Simulation summary

RuSi in Pm-3m, Sb substituting for Ru, rich limits set by the pure elements or spontaneous vacancies, ignoring other compounds | r2SCAN (remark: not checked against measurements; may not be converged with the cell's size) | Sb impurity formation energy in the Ru-rich limit, referenced to bulk Sb 6.24 eV | Sb impurity formation energy in the Si-rich limit, referenced to bulk Sb 5.97 eV
4H-SiC in P63mc, B on C's site next to B on C's site, 4H polytype, charge 0, on the C site with 4 Si at 1.89 Å, atom: C with 4 Si at 1.89 to 1.91 Å, 3.2 Å from the defect | PBEsol ΔSCF on r2SCAN geometries (remark: such values missed their lab check) | ΔE<sub>B</sub>(C 1s) relative to the same site in the perfect lattice 0.11 eV | C 1s XPS chemical shift vs. the mean of all carbon sites in the defect-free crystal 0.14 eV
alpha-GaN, Ca substituting for Ga next to Cd substituting for Ga, charge +1, spin 3/2, about C1 symmetry, nucleus: N with 2 Ga at 1.91 Å, 1 Cd at 2.16 Å and 1 Ca at 2.25 Å, 3.83 Å from the atom with the most spin | r2SCAN on HSE06 geometries (remark: a state with opposed spins is lower; the ground state is unsure; in a test radical the isotropic part was over 25% off the all-electron value) | ¹⁴N Fermi contact hyperfine constant 13.0 MHz | ¹⁴N anisotropic hyperfine constant b (A∥ = a + 2b) 9.18 MHz
HCOOH on CH<sub>2</sub>CHCH<sub>2</sub>/Rh(211) at a precoverage of 2.8 CH<sub>2</sub>CHCH<sub>2</sub>/nm², 1.07 nm² cell | r2SCAN+rVV10//rev-vdW-DF2 (remark: the same calculation in rev-vdW-DF2 missed its lab check on clean surfaces; the slab's lower magnetic state isn't used) | adsorbate binding energy (negative = attractive) -0.79 eV | change in E<sub>ads</sub> with respect to the pristine surface (positive = less strongly bound) 0.41 eV
Ga/Lu co-substituted wurtzite AlN with cation-site fractions of 16.7% Ga and 16.7% Lu, stress-free, one quasi-random Al32Ga8Lu8N48 cell, uniform polarization reversal through the layered hexagonal structure | HSE06 on r2SCAN+rVV10 geometries (remark: not checked against measurements) | transition-state energy for polarization switching, relative to the initial polar state 239.3 meV per formula unit
surface reaction CCHCHC(ads) → CHCHC(ads) + C(ads) on oxygen-covered Ru(0001) (9.8 O atoms/nm²), 1.02 nm² cell | harmonic transition-state theory on rev-vdW-DF2 (remark: this method missed its lab check on clean surfaces' barriers; the barrier may be too high, as the path starts above the reactants' lowest state) | decadic logarithm of the forward rate coefficient in s⁻¹ at 200 °C -10.9 | decadic logarithm of the forward rate coefficient in s⁻¹ at 300 °C -6.8 | decadic logarithm of the forward rate coefficient in s⁻¹ at 400 °C -3.9 | log10 of the reverse rate coefficient in s⁻¹ per surface site at 300 °C, for unit coverages of the reacting species 5.1
β-Si<sub>3</sub>N<sub>4</sub> (0001) surface without adsorbates, Si atom (in C5H16NSi2; bonded to N and 3 C) of reacted SiMe3(NHSiMe3) (split into C5H16NSi2 (on N and Si) and CH3 (on Si)), coverage 0.67 per nm² | r2SCAN ΔSCF on r2SCAN+rVV10 geometries (remark: not checked against measurements; the surface is metastable, as it has a lower form; other products may be lower) | core-level Si 2p3/2 binding-energy shift relative to Si bonded to N and 3 C in gaseous SiMe3(NHSiMe3) 1.16 eV | initial-state part of the Si 2p3/2 shift (relative to Si bonded to N and 3 C in gaseous SiMe3(NHSiMe3)) 2.21 eV | final-state (screening) part of the Si 2p3/2 shift (relative to Si bonded to N and 3 C in gaseous SiMe3(NHSiMe3)) -1.05 eV
Ge(111), with one H on each top Ge atom, etch step (*Ge)Ge(OH)3 + H2O(g) + NH3(g) → *GeH + Ge(OH)4(g) + NH3(g) (H2O breaking the last Ge-Ge back bond, with NH3 as the proton's relay; once the site has reacted with 2 H2O), 1.25 nm² cell | r2SCAN+rVV10 (remark: this method missed its lab check on barriers; may include the relief of strain in an etched pit) | reverse activation barrier with respect to the adsorbed final state 0.68 eV
Al(C<sub>2</sub>H<sub>5</sub>)<sub>3</sub> adsorbed on Al/Ni-terminated NiAl(110) precovered with 0.6 iPr-amd per nm², 1.64 nm² cell, iPr-amd: N,N'-diisopropylacetamidinate | rev-vdW-DF2 (remark: this method missed its lab check on clean surfaces) | adsorbate binding energy (negative = attractive) -1.32 eV
otherwise adsorbate-free Si(001)-(2×1), reaction F* + H* → HF(g) (recombinative desorption) at the two atoms of one dimer (Si-F and Si-H), 2.36 nm² cell | rev-vdW-DF2//r2SCAN+rVV10 (remark: r2SCAN+rVV10 missed its lab check on barriers; a lower path may exist; no saddle was found) | forward reaction barrier, E<sub>a</sub>,fwd 2.81 eV
HfO2/nitrided SiO2 on Si(001), Hf atom (bonded to 5 O at 1.89 to 2.25 Å; 3.3 Å into the amorphous HfO2 from the SiO2/HfO2 interface nearest the channel's lower face) in a stack | HSE06 ΔSCF (remark: atoms' shifts narrowly missed their lab check; one small model of the interface; a final state kept from drawing electrons into an empty level; the frozen core made Hf's shifts 21% too large in test molecules) | Hf 4f CLS vs. mean BE inside a-HfO<sub>2</sub> 0.24 eV
amorphous InGaO_x (In/Ga = 1/2), O atom (bonded to 1 In and 3 Ga; 3.93 Å from the defect) at an O vacancy with one H 3.6 Å away (charge -1; as H on metal; the missing O was bonded to 1 In and 2 Ga; the metals nearest to the vacant site are In at 1.5 Å, Ga at 1.7 Å, In at 2.5 Å, Ga at 3.0 Å and Ga at 3.3 Å) | HSE06 on r2SCAN geometries (remark: such values missed their lab check; a learned potential made the glass; metals trap two of the electrons, and in HSE06 such forms are almost never as stable as charge +1) | ¹⁷O NMR quadrupolar coupling parameter C_Q 2.77 MHz